Simulation summary

When BaMgAg(100) in P4/nmm, tetragonal (4.7 Å slab) is calculated with HSE12s, the work function Φ is 2.3 eV.
When the (101) surface of La5Ga4Al in P4/mmm (14.6 Å film) is calculated with HISS, the work function Φ is 3.2 eV.
We ran WC on Sn substituting for Sb (site 1 of 4) in a sheet of Sb4Se3Te3 (25% Sn) (remark: doubtful) and found that its work function Φ is 5.0 eV.
We ran HSE on a (110) thin film of NbCu₂ (~10 Å slab cut parallel to the {100} planes of the cubic parent structure) and found that its work function Φ is 4.1 eV.
When Ru₃RhPt₂(112̄0) in P3m1, trigonal (4.1 Å slab) is calculated with r²SCAN+D3(BJ), the work function Φ is 4.8 eV.
We ran GGA-PBEsol on a two-dimensional crystal of Hf₃Ti₂Se₁₀ and found that its work function Φ is 5.3 eV.
We ran DFT-LDA on a (110) thin film of ScPtAgZn (about 9 Å thick, with cadmium in place of the outermost silver) and found that its work function Φ is 3.9 eV.
We ran BEEF-vdW on a two-dimensional crystal of TaGeTe₄ and found that its work function Φ is 4.6 eV.
We ran GGA-PBEsol on a (100) thin film of SrMnSi (around 10 Å in thickness, indices relative to the ordered structure's axes, outermost Sr exchanged for La) (remark: doubtful) and found that its work function Φ is 3.1 eV.
When a two-dimensional crystal of Ta₂Mo₃S₁₀ in Cm, monoclinic (thickness 1 layer) is calculated with r²SCAN+D3(BJ), the work function Φ is 6.0 eV.
When YZn₂Sn₂(001) in Cmcm, orthorhombic (6.5 Å slab) is calculated with GGA-PBEsol, the work function Φ is 4.2 eV.
When a two-dimensional crystal of Ta₃Te₂ in I4/mmm, tetragonal (thickness 1 layer) is calculated with rMS-RPBEl (remark: doubtful), the work function Φ is 3.6 eV.
When YCoGa(101̄0) in P6̄2m, hexagonal (6.0 Å slab) is calculated with SOGGA, the work function Φ is 3.2 eV.
We ran vdW-DF3-opt2 on a (112̄0) thin film of Sc₄InAl (slab thickness of about 7 Å) and found that its work function Φ is 4.0 eV.
We ran HISS on PtAg₃(112̄0) in R3̄m, rhombohedral (7.0 Å slab) and found that its work function Φ is 4.3 eV.
When Fe₆Co(110) in I4/mmm, tetragonal (9.9 Å slab) is calculated with GGA-PBEsol, the work function Φ is 5.0 eV.
We ran r²SCAN on IrAl₃(001) in Cmcm, orthorhombic (4.2 Å slab) and found that its work function Φ is 4.4 eV.
When the (001) surface of Nb in Cccm (21.6 Å film) is calculated with GAM, the work function Φ is 4.4 eV. When Nb (bcc, Im-3m) is measured, the work function is 4.02 eV (single crystal, (001) face).
When RuCo₂Al₃(110) in P4/mmm, tetragonal (8.2 Å slab) is calculated with HSE12 (remark: doubtful: the cells may be in different spin or electronic states, so their differences needn't come from the stated change), the work function Φ is 4.7 eV.
We ran r²SCAN on Zr₄NbGa₃(101) in I4/mcm, tetragonal (7.0 Å slab) and found that its work function Φ is 3.7 eV.
We ran GGA-PBEsol on Ba₂SrFeO₆(100) in I4/m, tetragonal (8.8 Å slab) and found that its work function Φ is 4.6 eV.
When a (0001) thin film of Mg₃YSc₃ (around 13 Å in thickness, indices relative to the ordered structure's axes, outermost Mg exchanged for In) is calculated with r²SCAN, the work function Φ is 3.6 eV.
When the (001) surface of Ag8In2Sn in C2/m (12.7 Å film) is calculated with r²SCAN+D3(BJ), the work function Φ is 4.2 eV.
We ran GGA-PBEsol on Au₃Ag₃In₂(112̄0) in P3m1, trigonal (5.9 Å slab) and found that its work function Φ is 4.4 eV.